Compound, Symmetry, System, Method, Remark, Result, experiment
Hg5Te4S, "R3m, #160", -, HSE06+D3, -, magnetic moment per atom 0.00 Bohr magnetons per atom, -
Y3VO6, "R-3, #148", -, r2SCAN+U+rVV10, -, shear modulus 42 GPa; Young's modulus 115 GPa, -
Cu2Al2Se3S, C2, -, r2SCAN, -, bulk elastic modulus 76 GPa, -
α-silver gallate, -, -, r2SCANh, -, magnetic moment per atom 0.00 Bohr magnetons per atom, -
TiO2-II, Pbcn, -, "r2SCAN, quasi-harmonic to first order", -, r2SCAN-calculated average linear thermal expansivity at room temperature 6.4 ppm/K; r2SCAN average linear TEC in the range 300–1000 K 7.8 ppm/K; r2SCAN Grüneisen parameter γ at room temperature 1.43; thermal pressure coefficient αK_T at room temperature calculated with r²SCAN 4.28 MPa/K, "TiO2 (phase not stated): linear thermal expansion coefficient = 8 10⁻⁶/K (typical commercial ceramic), Grüneisen parameter = 1.72"
Hf6PtC4, Cmcm, "temperature: 300, mass of: C, mass: 60.0", "Boltzmann equation in r2SCAN+rVV10, with C's mass set to 60", "without scattering by electrons; metallic, and in good metals electrons carry most of the heat; the lattice part leaves out scattering by electrons, so may be too high", "b-axis lattice thermal conductivity at room temperature (BTE, r2SCAN) with the atomic mass of one element changed 11.05 W/mK; lattice thermal conductivity along the c axis at room temperature (BTE, r2SCAN, one element's mass modified) 7.28 W/mK", -
HfCo3Al2, "P-3m1, #164", -, r2SCAN, -, atomic volume 13.0 Å³ per atom, -
Ru2SeS3, P21, -, r2SCAN+rVV10, -, "lattice thermal conductivity along the a axis at room temperature from the Boltzmann transport equation with r2SCAN 22.11 W/mK; lattice thermal conductivity along the b axis at room temperature (BTE, r2SCAN) 22.89 W/mK; phonon thermal conductivity along the c axis at room temperature from r2SCAN Boltzmann transport calculations 22.45 W/mK; Λ at κ_cum/κ_L = 0.5 (r2SCAN phonon BTE, 300 K) 96.1 nm; directionally averaged lattice thermal conductivity κ_l at room temperature for a monoisotopic composition (Peierls–Boltzmann equation, r2SCAN) 23.87 W/mK; proportion of heat-carrying phonon scattering due to four-phonon interactions in an r2SCAN BTE calculation at room temperature 1.7 %", -
SrV4O10, "P-1, #2", -, HSE06, without scattering by spins, "lattice thermal conductivity along the a axis at room temperature from the Boltzmann transport equation with HSE06 3.07 W/mK; lattice thermal conductivity κ_b at room temperature from HSE06 BTE calculations 3.19 W/mK; HSE06 κ_ph(300 K) along the crystallographic c axis from the Peierls–Boltzmann equation 1.47 W/mK; isotopically pure mean κ_L at room temperature (HSE06, BTE) 2.61 W/mK; lattice thermal conductivity along the most conductive direction at room temperature from the Boltzmann transport equation with HSE06 3.29 W/mK", -
LaZnGa, "C2/m, #12", -, r2SCAN, -, bulk elastic modulus 58 GPa, -
CsCl-type MgRh, -, -, r2SCAN+rVV10, -, bulk elastic modulus 133 GPa, -
AgZnGaSe3, Cm, -, r2SCAN+rVV10, -, "κ_L along the highest-κ direction at room temperature (r2SCAN, BTE) 2.36 W/mK", -
BaYCuTe3, "Cmcm, #63", -, HSE06, -, hole Fermi surface complexity factor (HSE06) 0.9; HSE06 hole effective mass along the lightest direction 0.27 m0; largest principal hole effective mass (HSE06) 0.76 m0; min[E_VB1(k) − E_VB2(k)] for the top two valence bands near the VBM (HSE06) 0.09 eV; assured hole complexity factor calculated with the HSE06 hybrid functional 0.9; assured DOS mass m_d* for holes from HSE06 0.37 m0, -
ZnInAsSe, "Pmn2_1, #31", -, HSE06, -, theoretical minimum direct band gap 1.09 eV, -
Zn2InGaO5, P63/mmc, (21-30) surface, r2SCAN, -, surface energy σ 1.20 J m⁻², -
A15 trichromium silicide, -, (111) facet, r2SCAN, -, vacuum work function 4.21 eV, "Cr3Si (phase not stated): work function = 3.23 eV (1400 K, thermionic emission)"